Calculated properties

[ωB97M-V//ωB97X-D3(BJ)] gaseous AsH(NHMe), name: hydrido(methylamido)arsenic (remark: not checked against measurements): first adiabatic ionization energy = 7.01 eV
[r²SCAN] TiAl3 (titanium trialuminide) [No. 139], W incorporated on the Al sublattice, the lowest of the inequivalent sites, rich limits set by the pure elements or spontaneous vacancies, ignoring other compounds (remark: not checked against measurements): E_sol(W), Ti-rich, μ_W = E_bulk(W) = 0.67 eV, E_sol(W), Al-rich, μ_W = E_bulk(W) = 1.25 eV
[PW6B95-D3(BJ)//ωB97X-D3(BJ)] gas-phase reaction Ru(chd)(CO)2 + Si(OH)3(Si(OH)3) → Ru(Si(OH)3)2(chd)(CO)2, second reactant: a molecular model of an oxygen vacancy, which is an Si-Si bond; surface modeled: silica; chd: 1,3-cyclohexadiene (remark: not checked against measurements): activation enthalpy at 298 K relative to the separated reactants on the singlet surface = -24.3 kJ/mol
[HSE06 ΔSCF on r2SCAN geometries] amorphous In-Ga-Zn-O (In:Ga:Zn = 5:1:6), O atom (of those within 4 Å) whose 1s level changes most at interstitial H (charge -1) (remark: not checked against measurements; a learned potential made the glass; without the cell's charged background, about 0.2 eV higher per unit of positive charge; some sites include a lasting rearrangement of the glass; most sites probably have a lower form): mean O 1s core-level binding-energy shift over 16 sites (relative to the O mean in the defect-free film) = -0.13 eV, E_b(O 1s, lowest of 16 sites) − E_b(O 1s, defect-free film mean) = -0.78 eV, highest O 1s core-level shift among 16 sites, relative to the mean O 1s binding energy of the defect-free film = 0.68 eV, O 1s core-level binding energy shift relative to the O average in the defect-free film, averaged over the 3 sites bonded to 2 In and 2 Zn = -0.29 eV, O 1s core-level binding energy shift relative to the O average in the defect-free film, averaged over the 3 sites bonded to 1 In and 3 Zn = -0.22 eV
[HSE] HfO2 [Pca21], interstitial H, charge 0, spin 1/2, about C1 symmetry, nucleus: Hf with 7 O at 2.05 to 2.22 Å, 4.6 Å from the atom with the most spin (remark: hardly checked against measurements for such a metal; this charge is never the stable one; the electron may be partly the host's own; the orbital term is left out, and may be large; the isotropic part lacks core polarization): ¹⁷⁷Hf Fermi contact hyperfine interaction = 29.5 MHz, axial part (A∥ − A_iso)/2 of the ¹⁷⁷Hf hyperfine tensor = 0.98 MHz
[r²SCAN] single interstitial Ru atom in a-Si4O5N2, charge +3, mean over cells' lowest sites (remark: this method missed its lab check; a learned potential made the glass): minimum interatomic distance to Ru = 1.91 Å
[r2SCAN + SOC] Pd3S [Cmcm], r2SCAN structure, axes b < c < a: G/A (ballistic) across (111) = 0.229 ×10¹⁵ S/m²
[r²SCAN] 2H-tungsten diselenide, pair made of Ta incorporated on the W sublattice and N incorporated on the Se sublattice, 2H polytype, at the measured lattice, charge -1, Cs symmetry, local vibrational mode: the 4th highest of 4, mostly of atoms other than the defect's N, in a phonon gap: fraction of the mode's kinetic energy on a Ta atom 2.03 Å from the defect's N atom = 0.23, fraction of the mode's kinetic energy on a W atom 2.01 Å from the defect's N atom = 0.21, fraction of the mode's kinetic energy on a W atom 2.00 Å from the defect's N atom = 0.20
[B2GP-PLYP-D3(BJ)//ωB97X-D3(BJ)] the gas-phase ion-pair formation e⁻ + MoO2Cl2(NHMe2) → MoO2Cl(NHMe2)⁺ + Cl⁻ + e⁻ (remark: not checked against measurements): thermodynamic threshold (T = 0 K) = 6.97 eV
[HISS] AlN (aluminum nitride), H in an interstitial position, net spin 0 μB at charge +1 and 1 μB at charge 0, in a metastable form at charge +1 (remark: one charge is never the lowest (negative U); from an extrapolated curve; such values missed their lab check): relaxation energy in charge state 0, from the equilibrium geometry of charge state +1 = 2.59 eV
[r²SCAN] N on O's site in amorphous In-Ga-Zn oxide (In:Ga:Zn = 1:1:2), at an O site originally bonded to Zn at 1.92 Å, Zn at 1.95 Å, In at 2.11 Å (remark: a learned potential made the glass; not checked against measurements, and a related check on crystals missed; the RPA puts such levels lower in energy; one site in one model; includes a lasting rearrangement of the glass): transition level ε(+1/-1) measured down from the CBM = 0.35 eV
[ωB97M(2) with measured sublimation enthalpies] reaction Ru(Me-amd)2(CO)2(g) + 4 Zn(C2H5)2(g) → Ru(s) + 4 Zn(g) + 10 C2H4(g) + 4 HCN(g) + 2 CO(g) + 7 H2(g), Me-amd: N,N'-dimethylacetamidinate (remark: the same calculation in ωB97M-V missed its lab check): ΔH_rxn(298 K) = 16.06 eV
[ωB97M-V//r2SCAN+rVV10] a-Si3N4 with 4.3 NH2/nm² and 4.3 NH/nm², bis(ethylcyclopentadienyl)ruthenium adsorbed on a full inhibitor layer of dichlorodimethylsilane (bound by SiMe2Cl2 + H* → SiC2H6Cl* + HCl; 2.6 per nm²), less one molecule per cell,, 1.16 nm² cell (remark: not checked against measurements; one patch of a glass that a learned potential made; the slab has a lower form): non-dissociative adsorption energy (negative if bound) = -1.08 eV
[CCSD(T)//ωB97X-D3(BJ)] gas-phase dissociation Se(SiMe3)Cl → Se(SiMe3) + Cl (remark: not checked against measurements): bond dissociation energy at 0 K = 2.59 eV
[transition-state theory on HSE06-D3(BJ)//r2SCAN+rVV10 with a ωB97M-V cluster correction] slab of Ge(110) whose top-layer atoms are each capped with one H, etch step (*Ge)(*GeH)2GeF + HCl(g) → (*Ge)(*GeH)GeClF + *GeH2 (HCl breaking the Ge-Ge chain bond), 1.36 nm² cell (remark: r2SCAN+rVV10 missed its lab check on barriers): common logarithm of the rate in s⁻¹ per empty site for crossing the barrier from the gas at 1 Torr and 25 °C = -29.6, common logarithm of the rate in s⁻¹ per empty site for crossing the barrier from the gas at 1 Torr and 250 °C = -15.5, common logarithm of the rate in s⁻¹ per empty site for crossing the barrier from the gas at 1 Torr and 600 °C = -7.8, log₁₀[k(25 °C)/s⁻¹] for reaction from the adsorbed complex = -25.0, log₁₀[k(250 °C)/s⁻¹] for reaction from the adsorbed complex = -8.9, log₁₀[k(600 °C)/s⁻¹] for reaction from the adsorbed complex = -0.3
[LAK with a full core hole on r2SCAN geometries] reduced-density amorphous InGaZnO4 (ρ = 4.75 g cm⁻³), O atom (neighbours Ga at 1.86 Å (which has 4 O), Ga at 1.88 Å (4 O), In at 2.16 Å (5 O)), defect-free, quenched sample 2, 1 eV broadening, energy scale calibrated to ZnO's measured peak (remark: such values missed their lab check; a learned potential made the glass): onset energy of the oxygen K-edge NEXAFS spectrum at the 0.25 Mb level = 532.59 eV, spectral centroid E_c of the oxygen K-edge absorption in the range 528 to 548 eV = 538.40 eV, photon energy of the 1st of 2 absorption maxima at the oxygen K edge = 534.8 eV, hν at the 2nd of 2 O K-edge absorption maxima = 538.8 eV
[r2SCAN ΔSCF on r2SCAN+rVV10 geometries] bare Co(0001), O atom (in C5O5W; bonded to C, and to Co of the surface; O-C 1.22 Å, O-surface Co 2.09 Å) of reacted W(CO)6 (split into C5O5W (on Co) and CO (on Co)), coverage 1.19 per nm² (remark: its lab check passed, but had no case like this; other products may be lower): binding energy E_b of the oxygen 1s level with respect to the Fermi energy after calibration to one experimental line = 530.86 eV
[rev-vdW-DF2] loss of one O atom from adsorbed CCHCHCCHC(C)O to the Rh(211) surface, leaving CCHCHCCHCC* and O* (remark: this method missed its lab check): E_TS − E_IS, with the adsorbed reactant as initial state = 0.83 eV
[PBEsol (partly with r2SCAN force constants) + T-matrix and Boltzmann transport] beta-silicon carbide, Ta incorporated on the Si sublattice, charge +1, no free-carrier scattering, 1e20 defects/cm³ (remark: the same calculation in r2SCAN missed its lab check on dopants that give free carriers; the defect's scattering is probably a little low; from a small supercell, whose images affect the defect strongly): 200 K lattice thermal conductivity = 186 W/m·K, 400 K lattice thermal conductivity = 129 W/m·K, 600 K lattice thermal conductivity = 97.8 W/m·K
[r2SCAN+rVV10] amorphous SiO2 film surface with an areal OH density of 4.1/nm², Hf(NO3)4 adsorbed on a full inhibitor layer of acetic acid (bound by AcOH + OH* → C2H3O2* + H2O; 3.4 per nm²), 1.45 nm² cell (remark: one patch of a glass that a learned potential made; the slab has a lower form): nearest-neighbour distance from the molecule's Hf to inhibitor O = 2.16 Å, vertical distance of the precursor's Hf above the undisturbed layer's highest heavy atom = 0.5 Å, q_Bader of the adsorbed molecule = -0.12 e
[r2SCAN+rVV10] Si4O5N2 glass, one Cl2 molecule, at one cell's lowest site, centred 3.03 Å from the nearest atom of the undisturbed glass, closest contact Cl to O 2.96 Å, at rest (remark: a learned potential made the glass; for the intact gas, which may also react with the glass): guest harm. vib. freq. (highest, glass fixed) = 540 cm^-1, 2nd highest harmonic vibrational wavenumber of the guest in the rigid glass = 150 cm^-1, harmonic vibrational frequency of the guest's 3rd highest mode with the glass atoms frozen = 100 cm^-1, 4th highest harmonic frequency of the guest (host atoms fixed) = 90 cm^-1, 5th highest harmonic frequency of the guest (host atoms fixed) = 70 cm^-1, 6th highest harmonic frequency of the guest (host atoms fixed) = 50 cm^-1
[r²SCAN] wurtzite ZnO [P63mc], Na on Zn's site next to Si on Zn's site, charge +1: mean Bader charge on 2 Zn atoms at 3.6 Å from the defect centre = 1.27 e, mean Bader charge on 5 Zn atoms at 4.3 Å from the defect centre = 1.28 e
[GGA-PBEsol] w-AlN:La with La at 16.7% of cation sites, (0001) film at +2% biaxial strain, one quasi-random Al40La8N48 cell, single domain (remark: the same calculation in r2SCAN+rVV10 missed its lab check): clamped-film piezoelectric coefficient d33,f along the film normal = 6.62 pm/V
[r2SCAN on HSE06 geometries] HfZrO4 (HZO) [No. 7], pair made of the O self-interstitial and the O self-interstitial, polar orthorhombic phase, Hf and Zr in alternate (001) planes, charge -1, spin 1/2, about C1 symmetry, nucleus: O with 1 O at 2.01 Å, 2 Hf at 2.06 to 2.46 Å and 1 Zr at 2.10 Å, part of the defect and with the most spin (remark: this charge is never the stable one): eQV_zz/h at the ¹⁷O nucleus = -7.66 MHz, Voronoi atomic spin population ρ = 0.520 electrons
[HSE] Si (silicon), pair made of C in an interstitial position and a substitutional C atom, charge 0, spin 1, about D2d symmetry, nucleus: Si with 4 Si at 2.35 Å, 3.43 Å from the atom with the most spin, mean of 8 alike: Voronoi atomic spin population ρ = 0.038 electrons, local s-channel spin population (PAW-sphere projection) = 0.004 electrons, p-projected spin magnetization within the atom's PAW sphere = 0.013 electrons, N_d↑ − N_d↓ in the atom's PAW sphere = 0.001 electrons
[ωB97M-V/SMD//B3LYP-D4] transition state in the aqueous cleavage of the Hf-N bond of Hf(NH2)3-NHHf(NH2)3 (a cluster model of a nitrogen-rich nitride of Hf) by acid hydrolysis with H3O⁺, 3 further explicit waters, etchant at 1 mol/L, hydrolysis; at this point: Hf-N breaks: Hf-N Wiberg bond order (bond to the leaving group) = 0.08, intrinsic atomic orbital partial charge on the central hafnium atom = 1.67 e, charge of the departing N atom in the intrinsic atomic orbital basis = -0.99 e
[HISS + transition-state theory with r2SCAN prefactors] V_O in amorphous Ga-Zn-O (Ga:Zn = 2:1 at. ratio), 168-atom sample no. 5 (remark: a learned potential made the glass; not checked against measurements; a lower path may be missing): E_a(D) of the defect (q = +2, 100–400 °C) = 1.70 eV, lg(D_0 / cm² s⁻¹), charge state +2, Arrhenius fit over 100–400 °C = -2.1
[optB86b-vdW on r2SCAN geometries] ZrN (zirconium nitride) [No. 225], Ti in an interstitial position (remark: not checked against measurements): E_sol(Ti) vs. bulk Ti = 8.03 eV
[r2SCAN+rVV10] short-circuited capacitor of tetragonal P4mm BaTiO3(001) with VN(001) electrodes, 17 cation planes thick, ending in BaO, rock-salt VN strained to fit the film, abrupt single-domain model, at the interface that the polarization points away from (remark: not checked against measurements): number of contacts per unit area between film O and electrode V atoms = 6.4 per nm², shortest distance from a film oxygen atom to an electrode vanadium atom = 1.79 Å, mean interfacial bond length between film O and electrode V = 1.79 Å, number of contacts per unit area between film Ba and electrode V atoms = 31.8 per nm², shortest distance from a film barium atom to an electrode vanadium atom = 3.11 Å, mean interfacial bond length between film Ba and electrode V = 3.57 Å
[r²SCAN] ZrSiO4 [I41/amd], F on O's site, charge +1, atom: Si with 3 O at 1.59 Å and 1 F at 1.68 Å, 1.7 Å from the defect: Si Bader charge q (ground state) = 3.19 e, change in Si Bader charge relative to the perfect crystal = 0.00 e
[r²SCAN] CdTe (cadmium telluride) [No. 216], cleavage along the (111) plane, cut between atomic planes 2.84 Å apart, with Cd outermost on one side and Te on the other (remark: not checked against measurements; may depend on the slab's thickness): relaxed cleavage energy (sum over both faces, 1×1 cell) = 1.44 J m-2, unrelaxed work of separation (both surfaces combined) = 1.60 J m-2, rigid decohesion energy per bond crossing the cleavage plane = 1.86 eV
[BEEF-vdW on rev-vdW-DF2 geometries] (0001)-oriented α-Al2O3 with a hydroxylated surface (15.3 bridging OH sites/nm²), ordered monolayer of the silanetriol C12H12O3Si (O-H* + R-Si(OH)3 → O-Si(OH)2R* + H2O, R = biphenyl-4-yl) (remark: not checked against measurements; the silanes aren't cross-linked; a small difference, which magnifies errors): reaction energy ΔE_r per molecule inserted into the monolayer (from 3.41 to 5.11 molecules/nm², negative if downhill) = 4.0 eV